Simulation summary

HfTa3Ti6Ir2 in R3m was studied in r2SCAN meta-GGA, where its heat of formation equals -0.42 eV per atom.
Within DFT (PBEsol), tetragonal Pb4CaTe5 in I4/mmm is found to have an atomic volume of 33.1 Å3/atom.